DFT results

Mn2Pt2O7 in Fd-3m
functional: r²SCAN+U
wavelength of the reflectance dip: 520 nm
reflectivity at the dip: 16 %